Calculations on Zn substituting for Ru at the Σ3 (111)[1-10] symmetric tilt grain boundary in CsCl-type RuAl (one solute atom per 0.62 nm²) with PBEsol (remark: not checked against measurements) yield an impurity segregation energy at the most favourable site with respect to a substitutional lattice site in bulk RuAl (negative = exothermic) of -0.22 eV.